hydroxylated (001) surface of anatase TiO2 with 4.7 terminal OH groups per nm², O atom (in C6H18N3O3Ti; bonded to H and O; donating an H bond to O) of the adsorbed product of the step O-Ti(NMe2)3* + O3 → O-Ti(NMe2)2(NMeCH2-OOOH)* (earlier: Ti(NMe2)4 binds at O-H and loses NMe2 as HNMe2), coverage 0.78 × 10¹⁴ cm⁻² by HSE06 ΔSCF on r2SCAN+rVV10 geometries (remark: not checked against measurements; the real surface's full reconstruction is left out; the product may have lower forms; less sure, as electrons probably drifted into a level that the hole pulls down) → BE(O 1s) − BE(O 1s, O bonded to O in O3 gas) -2.52 eV
γ-InSe in space group R3m with As on 3.12% of its Se sites, N(As) = 5.3×10²⁰ cm⁻³, 3D bulk layered phase, charge-neutral ordered dopants, site bonded to 3 In, lower half of its layer along z, undoped r2SCAN+rVV10 cell, 3m dopant site, no spin-orbit by HSE06 on r2SCAN+rVV10 geometries (remark: not checked against measurements; another form is close in energy, and other methods may prefer it; the mass is rough, as the band is strongly mixed) → Fermi velocity relative to that of the undoped band, corrected for supercell zone folding 1
diamond cubic Si (Fd-3m), defect pair of a Fe interstitial and a substitutional Au impurity, charge -1, spin 2, about Cs symmetry, nucleus: Si with 4 Si at 2.36 Å, 6.05 Å from the atom with the most spin, mean of 2 alike by DD-PBE0 on HSE06 geometries (remark: the ground state is unsure) → atomic spin population (Voronoi partitioning) 0.019 electrons
Co on Si's site near the interface of pseudomorphic Si0.75Ge0.25 on Si(001), 2.1 Å into the Si0.75Ge0.25 from interface 1, site bonded to 4 Si by HISS (remark: one site in one model; shallow levels aren't counted) → stable charge state at the VBM of Si0.75Ge0.25 0.00 e, equilibrium charge state with EF at the conduction band edge of Si0.75Ge0.25 -2 e
a free-standing (-111) film of 6 cation layers cut from monoclinic (P21/c) ZrO2, bare, doped with 2 Sc for Zr and 1 O vacancy per 44 Å² cell, dopants in the outermost cation layer by PBEsol on r2SCAN+rVV10 geometries (remark: not checked against measurements) → solution energy of Sc taking up bixbyite Sc2O3 and giving off monoclinic ZrO2 0.145 eV per Sc, dopant-induced shift in the vacuum-level step ΔE_vac (dopant side minus far side) -0.69 eV
diamond-cubic Ge, defect pair of a substitutional Si impurity and a substitutional S impurity, measured cell parameters, net charge +1, electron spin 1/2, defect symmetry close to Cs by HSE → total spin population on the Ge atoms 0.88 electrons, total spin population on the S atoms 0.11 electrons, total spin population on the Si atoms 0.01 electrons
ordered In0.25Al0.75P (P-43m), Hf substitutional on Al, chemically ordered alloy by DD-RSH-CAM (remark: a further charge may be stable; this method missed its lab check) → most positive stable charge state 1 e, lowest stable charge state q 0.00 e
CCHC(O)O* → CHC* + CO2* on Pt(111) by harmonic transition-state theory on r2SCAN+rVV10//rev-vdW-DF2 (remark: the same calculation in rev-vdW-DF2 missed its lab check on barriers) → log10(kf/s⁻¹) at 200 °C 3.3, log10(kf/s⁻¹) at 300 °C 5.3, log10(kf/s⁻¹) at 400 °C 6.7, log10 of the site-normalized backward rate constant in s⁻¹ at unit coverages, 300 °C 3.6